Within DFT-r2SCAN, the (100) face of Pd-Ga compound PdGa3 in Cmcm (5.1-Å-thick slab) is found to have an E_vac − EF of 4.30 eV.

The (100) surface of BaPdInSn2 in I4mm (9.7 Å film) was studied in DFT (LDA), where its E_vac − EF equals 3.46 eV.

A 2D sheet of HfZrSeTe3 in Cm (2 ML) was studied in DFT-r2SCAN, where its E_vac − EF equals 4.92 eV.

The (110) face of Ag-In-Sn compound Ag8In2Sn in C2/m (8.1-Å-thick slab) was studied in DFT-PBEsol, where its E_vac − EF equals 4.25 eV.

Within DFT-HSE06, the (110) face of barium oxide Ba3O2 in I4_1md (8.2-Å-thick slab) is found to have an E_vac − EF of 1.89 eV.

The (001) face of Ru-Rh-Pt compound RuRh2Pt6 in C2/m (7.8-Å-thick slab) was studied in DFT-r2SCAN, where its E_vac − EF equals 4.68 eV.

The (100) surface of VNi2Ga in I4/mmm (7.8 Å film) was studied in DFT-r2SCAN, where its E_vac − EF equals 4.66 eV.

A (100) slab of Hf-Rh-Pt-In compound HfRhPtIn (approximately 8 Å thick) was studied in mBEEF, where its E_vac − EF equals 4.40 eV.

Within r2SCAN+rVV10, the (100) face of Nb-Mn compound Nb8Mn in I4/mmm (9.7-Å-thick slab) is found to have an E_vac − EF of 3.82 eV.

The As_Te defect (site 2 of 3) in a sheet of Mo2STe3 (on 1 of 18 sublattice sites) was studied in DFT-PBEsol (remark: doubtful), where its E_vac − EF equals 5.14 eV.

Within r2SCAN+SOC, the (110) face of Zr-Pd-Ag compound ZrPdAg in I4mm (7.4-Å-thick slab) is found to have an E_vac − EF of 4.23 eV.

a (001)-oriented marcasite-type ruthenium dinitride surface (5.3-Å-thick slab) was studied in WC, where its E_vac − EF equals 3.73 eV.

Within DFT-r2SCAN, the (010) face of Rh-Pd compound Rh2Pd13 in P-1 (11.6-Å-thick slab) is found to have an E_vac − EF of 4.86 eV.

Within DFT-r2SCAN, the (0001) face of Ni-Cu-Sn compound NiCu2Sn4 in R-3m (8.8-Å-thick slab) is found to have an E_vac − EF of 4.12 eV.

The (100) face of zirconium tantalum carbide Zr4TaC4 in I4/m (7.3-Å-thick slab) was studied in HISS, where its E_vac − EF equals 3.25 eV.

Within HISS, the (001) face of Lu-Ir compound Lu5Ir2 in C2/c (10.4-Å-thick slab) is found to have an E_vac − EF of 3.26 eV.

Within DFT-PBEsol, a (100) slab of La-Ag-Sn compound La2AgSn2 (approximately 8 Å thick, indexed in the unit cell of the ordered structure) is found to have an E_vac − EF of 2.94 eV.

A (11-20) slab of Mg-La-Zn-Sn compound Mg2LaZn2Sn2 (thickness: approx. 9 Å, indexing: ordered cell, substitution: In for outermost Mg) was studied in SOGGA, where its E_vac − EF equals 3.81 eV.

The (110) surface of TiRuPtAl in P4mm (11.1 Å film) was studied in DFT (LDA), where its E_vac − EF equals 4.78 eV.

The (100) face of palladium tin germanide Pd7SnGe2 in I4/mmm (4.0-Å-thick slab) was studied in DFT-r2SCAN, where its E_vac − EF equals 4.77 eV.

A (100) film of MgZrSb (about 11 Å thick (on the ordered crystal's own axes), with Cd for the outermost Mg) was studied in HSEsol, where its E_vac − EF equals 4.18 eV.

Within DFT-HSE06, the (010) face of barium lanthanum antimonide BaLa5Sb6 in C2/m (20.8-Å-thick slab) (remark: doubtful: the cells may differ in a second way, such as a distortion that only some of them made, so their differences needn't come from the stated change) is found to have an E_vac − EF of 3.46 eV.

The (110) face of hafnium zirconium nitride Hf2Zr2N3 in C2/m (9.2-Å-thick slab) was studied in DFT-HSE06, where its E_vac − EF equals 3.40 eV.

The (100) surface of HfTaAu in P4/nmm (10.3 Å film) was studied in DFT-PBEsol, where its E_vac − EF equals 3.96 eV.